Simulation summary

We ran RPBE on a (102) slab of Cu3AsSe4 [I-42m, tetragonal] and found that its OH adsorption energy (RPBE) is 0.65 eV, its OOH adsorption energy (RPBE) is 4.09 eV and its DFT-RPBE adsorption energy of OH relative to that of OOH is -3.444 eV.